Calculated properties

Q: What does r2SCAN+rVV10 give for a freestanding (110)-oriented tetragonal HfO$_2$ (P42/nmc) thin film with a thickness of 6 cation layers (indexed with a = 3.6 Å, b = 3.6 Å, c = 5.2 Å, coverage of 1 HF per 26 Å² on each surface) (remark: not checked against measurements; it may have no barrier to the lower form; sensitive to the arrangement of H; only metastable; the k-mesh can miss a band edge)?
A: The electron affinity E$_{vac}$ − E$_C$ (bulk E$_C$, avg. of both faces) is 3.02 eV.

Q: What does r2SCAN+rVV10 give for a vacuum-separated Hf$_{0.5}$Zr$_{0.5}$O$_2$ (111) slab containing 3 cation planes and constructed from the nonpolar orthorhombic structure (space group Pbcn) (orientation given in the axes of a 4.9 × 5.7 × 5.2 Å cell, Hf planes alternating with Zr planes, both faces clean) (remark: not checked against measurements; it may have no barrier to the lower form; only metastable; the k-mesh can miss a band edge)?
A: The electron affinity (E$_{vac}$ − bulk E$_C$), higher-E$_{vac}$ face is 2.59 eV and the bulk-based EA of the surface with the lower E$_{vac}$ is 2.49 eV.

Q: What does r2SCAN+rVV10 give for a free-standing (100) film of 6 cation layers cut from polar orthorhombic (Pca21) ZrO2 (polar axis c, bare) (remark: not checked against measurements; the k-mesh can miss a band edge)?
A: The electron affinity E$_{vac}$ − E$_C$ (bulk E$_C$, avg. of both faces) is 3.40 eV.